DFT results

amorphous SiO2 with 4.1 OH per nm², band of the Si-O stretch of OH bonded to Si (mixed with the motion of the slab's own bonds; bend of OH bonded to Si; one mode per cell) at the reacting site after the step O-H* + SiHCl3 → O-SiHCl2* + HCl, 1.5 nm² cell by r²SCAN+rVV10 (remark: one small patch, and a learned potential made the glass; the product may have lower forms) -> bond length averaged over the stretching bonds 1.626 Å, axial component of the bond's Cartesian interatomic force constant 26.5 eV/Å²
H-terminated Si(001)-(2×1), band of the Si-H stretch of SiH bonded to three Si (2 modes per cell) at the reacting site before the step BH3(g) + H* → BH2* + H2(g) (at a surface Si atom), 2.4 nm² cell by PBEsol -> bond length averaged over the stretching bonds 1.506 Å